crystal; space group; functional; remark; result
Rb3AgI2; Immm; WC; -; harmonic mean of the directional hole effective masses 1.884 m₀
K2CdSnCl6; R-3; TASK; -; harmonic mean of the directional hole effective masses 0.981 m₀
Li2ScGaTe4; I-4; DFT-HSE06; doubtful; harmonic mean of the directional hole effective masses 1.043 m₀
Ga7As3Sb4; R3m; MGGAC; -; harmonic mean of the directional hole effective masses 0.205 m₀
TeSeO4; Pmc2_1; HSE06+D3(BJ); -; "harmonic mean of the directional hole effective masses 2.774 m₀; highest phonon frequency at q = 0 for the cell used in the calculation 916.9 cm⁻¹"
Rb4AuBr2Cl; P2/m; DFT-PBEsol; doubtful; harmonic mean of the directional hole effective masses 2.006 m₀
MgHg2ZnS4; R3m; r²SCAN+D3(BJ)-ATM; -; harmonic mean of the directional hole effective masses 0.319 m₀
YInAl2N4; I-4; DFT-PBEsol; doubtful; harmonic mean of the directional hole effective masses 1.336 m₀
NaRa2O6I; Fm-3m; r²SCAN+D3(BJ); doubtful; harmonic mean of the directional hole effective masses 2.460 m₀
caesium nitrite; Imm2; mBJ; doubtful; harmonic mean of the directional hole effective masses 5.438 m₀
ScInAlN3; P3m1; LDA (VWN); doubtful; harmonic mean of the directional hole effective masses 0.703 m₀
ordered Ga0.2Al0.8P; R3m; GAM; -; harmonic mean of the directional hole effective masses 0.371 m₀
ScAlO3; R32; DFT-r2SCAN; doubtful; harmonic mean of the directional hole effective masses 1.765 m₀
Ba2HfS2Se2; I4/mmm; DFT-HSE06; doubtful; harmonic mean of the directional hole effective masses 0.604 m₀
Ag2ZnSiTe4; I-42m; r²SCAN+D3(BJ)-ATM; -; harmonic mean of the directional hole effective masses 0.192 m₀
RbInSbH; P3m1; DFT-r2SCAN; -; harmonic mean of the directional hole effective masses 0.154 m₀
Na2TeI6; P-31m; r²SCAN+rVV10; doubtful; harmonic mean of the directional hole effective masses 1.815 m₀
Na2HgSnS4; I-4; DFT-r2SCAN; -; "harmonic mean of the directional hole effective masses 0.750 m₀; VRH shear modulus G 8.21 GPa; Hill-averaged Young's modulus 22.62 GPa; second-order elastic constant C11 51.03 GPa; second-order elastic constant C12 28.42 GPa; second-order elastic constant C13 29.88 GPa"
ScInW2N6; Pm; DFT-PBEsol; -; "harmonic mean of the directional hole effective masses 0.855 m₀; VRH shear modulus G 45.14 GPa; Hill-averaged Young's modulus 119.2 GPa; highest phonon frequency at q = 0 for the cell used in the calculation 956.2 cm⁻¹; mixing enthalpy with respect to P21/m ScWN3 and P21/m InWN3 21.83 meV/atom; VRH Poisson's ratio 0.320"
Cs2Rb2NaLi3S4; Fmm2; DFT-r2SCAN; -; harmonic mean of the directional hole effective masses 1.254 m₀
TlGaSSe; C2/m; r²SCAN+rVV10; -; harmonic mean of the directional hole effective masses 0.338 m₀
Mg4ZnCdS6; C2/m; WC; -; harmonic mean of the directional hole effective masses 0.878 m₀
ScBiSe3; P2_1/m; GLLB-SC; -; harmonic mean of the directional hole effective masses 0.545 m₀
NaKH2; R3m; DFT (LDA); -; harmonic mean of the directional hole effective masses 0.926 m₀